The (110) facet of GaCu4Y5 (P4/mmm) (film thickness 9.7 Å) was studied in PET-MAD-S 1.6 (machine-learned potential), where its surface energy equals 1.04 J/m². Within MACE-MPA-0 (machine-learned potential), the (010) facet of YHOS (P21/m) (film thickness 3.9 Å) is found to have a surface energy of 0.56 J/m². The (11-20) surface of Hf2TiVN4 (R-3m) (7.7 Å film) was studied in SevenNet-l3i5 (machine-learned potential), where its surface energy equals 2.24 J/m². The (001) surface of CrB-type YSi (Cmcm) (5.7 Å film) was studied in r2SCAN+D3(BJ)-ATM, where its surface energy equals 1.46 J/m².